an isolated pair of neutral He and Si atoms, lowest electronic state found by scalar-relativistic r²SCAN -> highest occupied orbital energy (0.6 Å apart) -5.81 eV, highest occupied orbital energy (0.7 Å apart) -5.70 eV, highest occupied orbital energy (0.8 Å apart) -5.61 eV, highest occupied orbital energy (0.9 Å apart) -5.51 eV, highest occupied orbital energy (1 Å apart) -5.41 eV, highest occupied orbital energy (1.1 Å apart) -5.29 eV
neutral Sc atom interacting with a neutral Rh atom in vacuum, best candidate found for the electronic ground state by scalar-relativistic r²SCAN -> highest occupied orbital energy (0.25 Å apart) -7.83 eV, highest occupied orbital energy (0.3 Å apart) -7.13 eV, highest occupied orbital energy (0.35 Å apart) -5.38 eV, highest occupied orbital energy (0.4 Å apart) -5.25 eV, highest occupied orbital energy (0.45 Å apart) -3.24 eV, highest occupied orbital energy (0.5 Å apart) -1.58 eV
neutral Ne atom interacting with a neutral Mn atom in vacuum, best candidate found for the electronic ground state by scalar-relativistic r²SCAN -> highest occupied orbital energy (0.9 Å apart) -4.27 eV, highest occupied orbital energy (1 Å apart) -4.16 eV, highest occupied orbital energy (1.1 Å apart) -3.43 eV, highest occupied orbital energy (1.2 Å apart) -3.01 eV, highest occupied orbital energy (1.3 Å apart) -2.74 eV, highest occupied orbital energy (1.4 Å apart) -3.82 eV
an isolated pair of neutral Ge and Bi atoms, lowest electronic state found by scalar-relativistic r²SCAN -> highest occupied orbital energy (1.4 Å apart) -4.36 eV, highest occupied orbital energy (1.5 Å apart) -4.75 eV, highest occupied orbital energy (1.6 Å apart) -5.11 eV, highest occupied orbital energy (1.8 Å apart) -5.71 eV, highest occupied orbital energy (2 Å apart) -6.01 eV, highest occupied orbital energy (2.2 Å apart) -5.67 eV
an isolated pair of neutral Ge and Tc atoms, lowest electronic state found by scalar-relativistic r²SCAN -> highest occupied orbital energy (0.3 Å apart) -4.04 eV, highest occupied orbital energy (0.35 Å apart) -5.05 eV, highest occupied orbital energy (0.4 Å apart) -5.16 eV, highest occupied orbital energy (0.45 Å apart) -5.12 eV, highest occupied orbital energy (0.5 Å apart) -3.86 eV, highest occupied orbital energy (0.6 Å apart) -3.96 eV
neutral Nb atom interacting with a neutral Tl atom in vacuum, best candidate found for the electronic ground state by scalar-relativistic r²SCAN -> highest occupied orbital energy (0.8 Å apart) -4.40 eV, highest occupied orbital energy (0.9 Å apart) -4.30 eV, highest occupied orbital energy (1 Å apart) -3.76 eV, highest occupied orbital energy (1.1 Å apart) -3.72 eV, highest occupied orbital energy (1.2 Å apart) -3.74 eV, highest occupied orbital energy (1.3 Å apart) -4.42 eV
neutral Ne atom interacting with a neutral Hf atom in vacuum, best candidate found for the electronic ground state by scalar-relativistic r²SCAN -> highest occupied orbital energy (3.25 Å apart) -3.71 eV
neutral Mo atom interacting with a neutral Cs atom in vacuum, best candidate found for the electronic ground state by scalar-relativistic r²SCAN -> highest occupied orbital energy (2.4 Å apart) -2.94 eV, highest occupied orbital energy (2.6 Å apart) -2.75 eV, highest occupied orbital energy (2.8 Å apart) -2.67 eV, highest occupied orbital energy (3 Å apart) -2.64 eV
neutral Co atom interacting with a neutral I atom in vacuum, best candidate found for the electronic ground state by scalar-relativistic r²SCAN -> highest occupied orbital energy (0.7 Å apart) -6.20 eV, highest occupied orbital energy (0.8 Å apart) -5.66 eV, highest occupied orbital energy (0.9 Å apart) -6.01 eV, highest occupied orbital energy (1 Å apart) -6.30 eV, highest occupied orbital energy (1.1 Å apart) -5.69 eV, highest occupied orbital energy (1.2 Å apart) -5.17 eV
an isolated pair of neutral Sn and Xe atoms, lowest electronic state found by scalar-relativistic r²SCAN -> highest occupied orbital energy (0.8 Å apart) -3.14 eV, highest occupied orbital energy (0.9 Å apart) -2.51 eV, highest occupied orbital energy (1 Å apart) -2.91 eV, highest occupied orbital energy (1.1 Å apart) -3.19 eV, highest occupied orbital energy (1.2 Å apart) -3.39 eV, highest occupied orbital energy (1.3 Å apart) -3.51 eV
an isolated pair of neutral Ar and As atoms, lowest electronic state found by scalar-relativistic r²SCAN -> highest occupied orbital energy (3 Å apart) -5.84 eV, highest occupied orbital energy (3.25 Å apart) -6.06 eV, highest occupied orbital energy (3.5 Å apart) -6.18 eV
neutral Ga atom interacting with a neutral Au atom in vacuum, best candidate found for the electronic ground state by scalar-relativistic r²SCAN -> highest occupied orbital energy (1.4 Å apart) -4.59 eV, highest occupied orbital energy (1.5 Å apart) -4.76 eV, highest occupied orbital energy (1.6 Å apart) -4.91 eV, highest occupied orbital energy (1.8 Å apart) -5.16 eV, highest occupied orbital energy (2 Å apart) -5.35 eV, highest occupied orbital energy (2.2 Å apart) -5.47 eV
an isolated pair of neutral Ne and Sn atoms, lowest electronic state found by scalar-relativistic r²SCAN -> highest occupied orbital energy (0.5 Å apart) -4.84 eV, highest occupied orbital energy (0.6 Å apart) -5.26 eV, highest occupied orbital energy (0.7 Å apart) -5.04 eV, highest occupied orbital energy (0.8 Å apart) -4.73 eV, highest occupied orbital energy (0.9 Å apart) -3.94 eV, highest occupied orbital energy (1 Å apart) -4.62 eV
neutral H atom interacting with a neutral Ca atom in vacuum, best candidate found for the electronic ground state by scalar-relativistic r²SCAN -> highest occupied orbital energy (1.2 Å apart) -3.03 eV, highest occupied orbital energy (1.3 Å apart) -3.07 eV, highest occupied orbital energy (1.4 Å apart) -3.12 eV, highest occupied orbital energy (1.5 Å apart) -3.18 eV
neutral Co atom interacting with a neutral Sb atom in vacuum, best candidate found for the electronic ground state by scalar-relativistic r²SCAN -> highest occupied orbital energy (2.2 Å apart) -4.93 eV
neutral H atom interacting with a neutral F atom in vacuum, best candidate found for the electronic ground state by scalar-relativistic r²SCAN -> highest occupied orbital energy (0.25 Å apart) -12.10 eV, highest occupied orbital energy (0.3 Å apart) -11.89 eV, highest occupied orbital energy (0.35 Å apart) -11.72 eV, highest occupied orbital energy (0.4 Å apart) -11.56 eV, highest occupied orbital energy (0.45 Å apart) -11.41 eV, highest occupied orbital energy (0.5 Å apart) -11.26 eV
neutral Rh atom interacting with a neutral Hg atom in vacuum, best candidate found for the electronic ground state by scalar-relativistic r²SCAN -> highest occupied orbital energy (0.9 Å apart) -5.91 eV, highest occupied orbital energy (1 Å apart) -5.66 eV, highest occupied orbital energy (1.1 Å apart) -4.83 eV, highest occupied orbital energy (1.2 Å apart) -5.26 eV, highest occupied orbital energy (1.3 Å apart) -4.68 eV, highest occupied orbital energy (1.4 Å apart) -4.48 eV
neutral O atom interacting with a neutral Na atom in vacuum, best candidate found for the electronic ground state by scalar-relativistic r²SCAN -> highest occupied orbital energy (0.07 Å apart) -2.05 eV, highest occupied orbital energy (0.1 Å apart) -2.05 eV, highest occupied orbital energy (0.125 Å apart) -1.65 eV, highest occupied orbital energy (0.15 Å apart) -3.14 eV, highest occupied orbital energy (0.2 Å apart) -8.27 eV, highest occupied orbital energy (0.25 Å apart) -7.24 eV
an isolated pair of neutral Se and Tl atoms, lowest electronic state found by scalar-relativistic r²SCAN -> highest occupied orbital energy (0.35 Å apart) -4.39 eV, highest occupied orbital energy (0.4 Å apart) -4.16 eV, highest occupied orbital energy (0.45 Å apart) -2.93 eV, highest occupied orbital energy (0.5 Å apart) -3.05 eV, highest occupied orbital energy (0.6 Å apart) -3.27 eV, highest occupied orbital energy (0.7 Å apart) -2.73 eV
neutral F atom interacting with a neutral Sr atom in vacuum, best candidate found for the electronic ground state by scalar-relativistic r²SCAN -> highest occupied orbital energy (1.6 Å apart) -2.89 eV, highest occupied orbital energy (1.8 Å apart) -3.13 eV
neutral Zn atom interacting with a neutral Ga atom in vacuum, best candidate found for the electronic ground state by scalar-relativistic r²SCAN -> highest occupied orbital energy (0.25 Å apart) -6.88 eV, highest occupied orbital energy (0.3 Å apart) -6.94 eV, highest occupied orbital energy (0.35 Å apart) -4.11 eV, highest occupied orbital energy (0.4 Å apart) -3.09 eV, highest occupied orbital energy (0.45 Å apart) -3.31 eV, highest occupied orbital energy (0.5 Å apart) -3.29 eV
neutral N atom interacting with a neutral K atom in vacuum, best candidate found for the electronic ground state by scalar-relativistic r²SCAN -> highest occupied orbital energy (0.35 Å apart) -4.00 eV, highest occupied orbital energy (0.4 Å apart) -3.95 eV, highest occupied orbital energy (0.45 Å apart) -4.12 eV, highest occupied orbital energy (0.5 Å apart) -4.89 eV, highest occupied orbital energy (0.6 Å apart) -5.40 eV, highest occupied orbital energy (0.7 Å apart) -4.77 eV
neutral Ne atom interacting with a neutral Ge atom in vacuum, best candidate found for the electronic ground state by scalar-relativistic r²SCAN -> highest occupied orbital energy (0.15 Å apart) -3.12 eV, highest occupied orbital energy (0.2 Å apart) -3.52 eV, highest occupied orbital energy (0.25 Å apart) -2.67 eV, highest occupied orbital energy (0.3 Å apart) -3.08 eV, highest occupied orbital energy (0.35 Å apart) -3.49 eV, highest occupied orbital energy (0.4 Å apart) -4.29 eV
neutral Si atom interacting with a neutral Hg atom in vacuum, best candidate found for the electronic ground state by scalar-relativistic r²SCAN -> highest occupied orbital energy (0.6 Å apart) -7.08 eV, highest occupied orbital energy (0.7 Å apart) -7.13 eV, highest occupied orbital energy (0.8 Å apart) -6.75 eV, highest occupied orbital energy (0.9 Å apart) -5.61 eV, highest occupied orbital energy (1 Å apart) -5.47 eV, highest occupied orbital energy (1.1 Å apart) -5.85 eV